First-principles data

formula & space group & method & mixing energy relative to CdSnO3 and CdSiO3 in the R32 structure [meV/atom] \\
\hline
ordered CdSn0.5Si0.5O3 & R3 & PBE & -15.16 \\